Computed values

r2SCAN gives LaYRhGe (space group Amm2, No. 38) (remark: metallic, and in good metals electrons carry most of the heat) an electronic contribution to the thermal conductivity (WF law, PBEsol, 300 K) of 6.0 W/m·K, a Pugh ratio (K/G) of 2.21, a compressional wave velocity of 4.23 km/s, a speed of sound (transverse waves) of 2.25 km/s, a Debye sound velocity vD of 2.51 km/s, a Debye temperature of 259 K and an amorphous limit of the lattice thermal conductivity of 0.58 W/m·K. r2SCAN gives LiAg2Ge (space group Fm-3m, No. 225) (remark: metallic, and in good metals electrons carry most of the heat) an electronic thermal conductivity κe at 300 K estimated using the Wiedemann-Franz law of 55 W/m·K, a Pugh ratio (K/G) of 3.07, a compressional wave velocity of 3.78 km/s, a speed of sound (transverse waves) of 1.80 km/s, a Debye sound velocity vD of 2.03 km/s, a Debye temperature of 239 K and an amorphous limit of the lattice thermal conductivity of 0.64 W/m·K. r2SCAN predicts that PuSi2 (space group P6/mmm, No. 191) (remark: metallic, and in good metals electrons carry most of the heat) has an electronic contribution to the thermal conductivity (WF law, PBEsol, 300 K) of 15 W/m·K, a Pugh ratio (K/G) of 1.52, a compressional wave velocity of 4.62 km/s, a speed of sound (transverse waves) of 2.73 km/s, a Debye sound velocity vD of 3.03 km/s, a Debye temperature of 339 K and an amorphous limit of the lattice thermal conductivity of 0.79 W/m·K. r2SCAN gives LaZnAl (space group C2/m) (remark: metallic, and in good metals electrons carry most of the heat) an electronic thermal conductivity κe at 300 K estimated using the Wiedemann-Franz law of 11 W/m·K, a Pugh ratio (K/G) of 1.40, a compressional wave velocity of 4.44 km/s, a speed of sound (transverse waves) of 2.68 km/s, a Debye sound velocity vD of 2.97 km/s, a Debye temperature of 310 K and an amorphous limit of the lattice thermal conductivity of 0.67 W/m·K. r2SCAN gives Ti2MoNi (space group P4/mmm) (remark: metallic, and in good metals electrons carry most of the heat) an electronic thermal conductivity κe at 300 K estimated using the Wiedemann-Franz law of 25 W/m·K, a Pugh ratio (K/G) of 3.72, a compressional wave velocity of 5.70 km/s, a speed of sound (transverse waves) of 2.54 km/s, a Debye sound velocity vD of 2.86 km/s, a Debye temperature of 349 K and an amorphous limit of the lattice thermal conductivity of 1.0 W/m·K. r2SCAN predicts that Sr2ZnAl7 (space group P-4m2) (remark: metallic, and in good metals electrons carry most of the heat) has an electronic thermal conductivity κe at 300 K estimated using the Wiedemann-Franz law of 39 W/m·K, a Pugh ratio (K/G) of 1.59, a compressional wave velocity of 5.72 km/s, a speed of sound (transverse waves) of 3.34 km/s, a Debye sound velocity vD of 3.71 km/s, a Debye temperature of 395 K and an amorphous limit of the lattice thermal conductivity of 0.88 W/m·K. In experiments on Nb0.5Ta0.5 (alloy, Im-3m), the Debye temperature is 261 K. r2SCAN predicts that TaNb (space group Cmmm, No. 65) (remark: metallic, and in good metals electrons carry most of the heat) has an electronic thermal conductivity κe at 300 K estimated using the Wiedemann-Franz law of 41 W/m·K, a Pugh ratio (K/G) of 3.84, a compressional wave velocity of 4.49 km/s, a speed of sound (transverse waves) of 1.97 km/s, a Debye sound velocity vD of 2.23 km/s, a Debye temperature of 253 K and an amorphous limit of the lattice thermal conductivity of 0.68 W/m·K. r2SCAN predicts that TaCo3Ga2 (space group P-3m1, No. 164) (remark: metallic, and in good metals electrons carry most of the heat) has an electronic contribution to the thermal conductivity (WF law, PBEsol, 300 K) of 13 W/m·K, a Pugh ratio (K/G) of 2.13, a compressional wave velocity of 5.49 km/s, a speed of sound (transverse waves) of 2.95 km/s, a Debye sound velocity vD of 3.29 km/s, a Debye temperature of 422 K and an amorphous limit of the lattice thermal conductivity of 1.2 W/m·K.